First-principles data

F-covered Re(0001) (3.8 F atoms per nm² on the terrace), etch step *ReF5 + *F → ReF6(g) (the Re is an adatom, and takes F from the terrace), 1.05 nm² surface cell / RPBE//r2SCAN+rVV10 (remark: not checked against measurements; the open-shell product is less sure; the product is barely a minimum) / product desorption energy 0.00 eV
strained Si(001)-2x1:H (+1.5% in-plane, negative for compression), reaction H* + H* → H2(g) (recombinative desorption; both atoms leave one Si atom) with both atoms from the first of two neighbouring top atoms that aren't dimerised (SiH-H and SiH-H), 2.44 nm² surface cell / ωB97M-V//r2SCAN+rVV10 (remark: not checked against measurements; includes a rearrangement after desorption) / desorption energy of the gaseous product -0.11 eV
Si₀.₅Ge₀.₅(100)(2×1) with one H per dimer atom, etch step (*Si)2GeF2 + HF(g) + H2O(g) → (*Si)GeF3 + *SiH + H2O(g) (HF breaking the Ge-Si back bond, with H2O as the proton's relay; once the site has reacted with 1 HF), initial Ge site coordination: 2 F at 1.74/1.76 Å + 2 Si at 2.39/2.39 Å, A_cell = 1.22 nm² / ωB97M-V//r2SCAN+rVV10 with a CCSD(T) cluster correction (remark: not checked against measurements; a better way to the gas may need less; one random arrangement of the alloy) / product desorption energy 0.39 eV
methyl-capped low-cristobalite SiO₂(101) with 2.4 trimethylsiloxyl groups and 2.4 OH per nm², etch step (*O)Si(CH3)3 + SF4(g) → (*O)SiF(CH3)2 + CH3(SF3)(g) (SF4 replacing CH3), 1.63 nm² surface cell / HSE06-D3(BJ)//r2SCAN+rVV10 (remark: not checked against measurements; a better way to the gas may need less) / product desorption energy 0.59 eV
non-crystalline Si₃N₄ with 4.3 surface NH₂ and 4.3 surface NH per square nanometer, reaction Mo(C6H6)2 → Mo(C6H6)* + C6H6, 1.16 nm² supercell / HSE06-D3(BJ)//r2SCAN+rVV10 (remark: not checked against measurements; its edge-sharing tetrahedra may be unusually reactive; one patch of a glass that a learned potential made; the slab has a lower form) / desorption energy of the gaseous by-product 0.59 eV
adsorbate-free m-HfO₂(001), etch step *Hf + *OH + HF(g) → *Hf-F + H2O(g) (HF turning OH into H2O; once the site has reacted with 1 HF), 1.06 nm² surface cell / ωB97M-V//r2SCAN+rVV10 (remark: not checked against measurements; a better way to the gas may need less; the surface is metastable, as it has a lower form) / product desorption energy 1.90 eV
Br-covered W(110) (3.5 Br atoms per nm² on the terrace), etch step *WBr3 + *Br → WBr4(g) (the W is an adatom, and takes Br from the terrace), 1.13 nm² surface cell / RPBE//r2SCAN+rVV10 (remark: not checked against measurements; the open-shell product is less sure) / desorption energy of the gaseous product relative to its most stable adsorbed state found 3.22 eV
hydroxylated α-Al2O3(0001), with 15.3 bridging OH per nm², reaction O-H* + Ta(NMe2)5 → O-Ta(NMe2)4* + HNMe2 (first ligand exchange), 1.37 nm² cell / RPBE//r2SCAN+rVV10 (remark: not checked against measurements; includes a rearrangement after desorption; other bonds change too) / desorption energy of the gaseous product -1.51 eV
hydroxylated monoclinic ZrO2(001), with 7.5 bridging OH per nm², etch step *Zr + *OH + HF(g) → *Zr-F + H2O(g) (HF turning OH into H2O), 1.07 nm² cell / rev-vdW-DF2//r2SCAN+rVV10 (remark: not checked against measurements; a better way to the gas may need less) / product desorption energy 0.50 eV
Cl-covered Al(111) (3.6 Cl atoms per nm² on the terrace), etch step *AlCl + *Cl → AlCl2(g) (the Al is an adatom, and takes Cl from the terrace), 1.10 nm² surface cell / RPBE//r2SCAN+rVV10 (remark: not checked against measurements; other bonds change too; the open-shell product is less sure) / product desorption energy 1.44 eV
H-terminated Ge(111) (one H per surface Ge atom), etch step (*Ge)GeF3 + HF(g) → *GeH + GeF4(g) (HF breaking the last Ge-Ge back bond; once the site has reacted with 2 HF), 1.25 nm² surface cell / RPBE//r2SCAN+rVV10 (remark: not checked against measurements; a better way to the gas may need less; may include the relief of strain in an etched pit; other bonds change too; the product probably lies well above its usual form) / desorption energy of the gas-phase product -0.24 eV
Cl-terminated Si(001)-(2×1) with one subsurface P atom directly below the reaction site, reaction SiH4(g) + Cl* → H* + SiH3Cl(g) (exchange with a surface group; the two bonds swap partners) at a surface Si atom, 2.36 nm² surface cell / HSE06-D3(BJ)//r2SCAN+rVV10 (remark: not checked against measurements; includes a rearrangement after desorption; its electronic state is in doubt) / desorption energy of the gaseous product -0.09 eV